Simulation summary

Crystal, System, Theory, Remark, (+/−) charge transition level below the CBM [eV]
N_O defect in amorphous InGaZnO₄ with a low mass density of 5.53 g cm⁻³, "on O site, pre-defect bond distances 1.98 Å to Zn and 2.15/2.40/2.40 Å to In", HSE06 (relaxed in HSE06), "a learned potential made the glass; not checked against measurements, and a related check on crystals missed; the RPA puts such levels lower in energy; one site in one model", 0.39